DFT results

monoclinic BiBrCaS2 (space group C2/m, no. 12), As substituting for S (As_{S}) (4-fold site), sublattice concentration 1/12 | r2SCAN+D3(BJ)-ATM (remark: doubtful: it includes the strain energy of another functional's geometry) | substitution energy 2.52 eV
trigonal N6NbTi2Zr3 (space group P3m1, no. 156), vanadium substituting for Nb, sublattice concentration 1/4 | hybrid DFT (HSE06) (remark: doubtful: the cells may differ in a second way, such as a distortion that only some of them made, so their differences needn't come from the stated change) | substitution energy -0.59 eV
monoclinic ordered Ga0.5Al0.5P (space group P21/m, no. 11), (001) slab, 19.3 Å thick | hybrid DFT (HSE06) | ionization energy 5.17 eV
TaW3Mo4 (space group Immm), (010) surface, 11.2 Å film | DFT (PBEsol) | density of states within about 0.2 eV of the Fermi level 0.655 states/eV per atom
trigonal Hf3S7SeTa (space group P3m1, no. 156), neutral S vacancy (V_{S}) (site 4 of 7), 36-atom supercell | r2SCAN+D3(BJ) | mean outward shift of the defect site's first shell of neighbours 0.406 Å | largest shift of a host atom 0.435 Å
cubic MnNi2Zn (space group Fm-3m, no. 225), neutral Zn vacancy (V_{Zn}), 32-atom supercell | PBEsol+DMFT | largest lasting moment of a d shell in the paramagnet 3.567 μB | largest instantaneous moment of a d shell 3.703 μB
tetragonal ordered ScSe0.8S0.2 (space group I4/m, no. 87), (110) slab, 12.0 Å thick | HISS+SOC | density of states within about 0.2 eV of the Fermi level 0.335 states/eV per atom
triclinic LaMg10Pd2 (space group P-1, no. 2), neutral Mg vacancy (V_{Mg}) (10-fold site), 26-atom supercell | mBEEF | density of states within about 0.4 eV of the Fermi level 0.522 states/eV per atom
trigonal C2N5V2W5 (space group P3m1, no. 156), Ti substituting for W (Ti_{W}) (site 3 of 5), 20% Ti doping | HISS | density of states within about 0.4 eV of the Fermi level 0.340 states/eV per atom
hexagonal Fe3Sc2Si (space group P63/mmc, no. 194) | hybrid DFT (HSE06) | density of states within about 0.4 eV of the Fermi level 0.372 states/eV per atom | spin polarisation near the Fermi level -48.69 % | largest spin moment on one atom 2.762 μB
monoclinic BiF5Sr (space group C2/c, no. 15) | hybrid DFT (HSE06) | shortest distance between two atoms 2.340 Å
CsYbS2 (space group P63/mmc), Se substituting for S, 1 in 16 | DFT (PBEsol) | density of states within about 0.4 eV of the Fermi level 3.137 states/eV per atom
AtFPb, sheet | HSE03 | calculated widest gap near the Fermi level 2.303 eV | calculated gap between filled and empty levels 2.303 eV
V5S8 (space group C2/m), Nb substituting for V (site 3 of 3), 1 in 10 | DFT (PBEsol) | substitution energy -0.24 eV
ε-iron monosilicide (space group P213, no. 198), Cu substituting for Fe (Cu_{Fe}), sublattice concentration 1/16 | PET-OMat-S (machine-learned potential) | substitution energy 0.98 eV
tetragonal Ga2InLaPt (space group P4/nmm, no. 129), neutral Pt-on-La antisite (Pt_{La}), 30-atom supercell | optB88-vdW | density of states within about 0.4 eV of the Fermi level 0.449 states/eV per atom
trigonal B3InN4 (space group P3m1, no. 156), (11-20) slab, 4.1 Å thick | hybrid DFT (HSE06) | calculated band gap 1.42 eV
orthorhombic As2BGa2Sb (space group Imm2, no. 44), (100) slab, 5.8 Å thick | DFT (r2SCAN) | electron affinity 4.88 eV
Mg4In4Sn (space group I4/mmm), (001) surface, 6.6 Å film | hybrid DFT (HSE06) (remark: doubtful) | density of states within about 0.2 eV of the Fermi level 0.395 states/eV per atom
rhombohedral BaGeRhSr (space group R3m, no. 160), neutral Ba vacancy (V_{Ba}), 28-atom supercell | HISS | density of states within about 0.4 eV of the Fermi level 0.757 states/eV per atom
tetragonal CaLa2NSb (space group P4/mmm, no. 123), neutral N vacancy (V_{N}), 40-atom supercell, referenced to the pure elements | rev-vdW-DF2 | formation energy 3.66 eV
CaMgSi2P4 (space group I-4), (100) surface, 9.5 Å film | DFT (PBEsol) | mean distance to the nearest neighbour 2.318 Å | distance between the film's outermost nuclei 9.415 Å | shortest distance between two atoms 2.167 Å
tetragonal AgCl7Cs2 (space group I4/mmm, no. 139), (010) slab, 3.8 Å thick | DFT (r2SCAN) | electron affinity 6.03 eV
monoclinic CSi7 (space group Pm, no. 6), P substituting for Si (P_{Si}) (site 5 of 7), 1.79% P doping | DFT (r2SCAN) | density of states within about 0.4 eV of the Fermi level 0.104 states/eV per atom